{"formula": "trichromium silicide", "sg": "Pm-3n", "case": "randomly distributed substitutional Cr on Si sites, 6.2 defects per 100 lattice sites, i.e. 25% of the Si sublattice, static lattice, directionally averaged", "xc": "r²SCAN + Kubo-Greenwood on PBEsol geometries", "remark": "not checked against measurements", "residual resistivity [μΩ cm]": 71.3, "residual resistivity per defect concentration [μΩ cm per % of sites]": 11}
{"formula": "wz-AlN:Mg,Zr with 4.17% Mg and 4.17% Zr as percentages of all cation sites", "case": "fully relaxed, single Al44Mg2Zr2N48 SQS, single domain", "xc": "LDA", "remark": "not checked against measurements", "elastic constant C11 [GPa]": 368, "elastic constant C12 [GPa]": 145, "elastic constant C13 [GPa]": 119, "elastic constant C33 [GPa]": 326, "elastic constant C44 [GPa]": 109}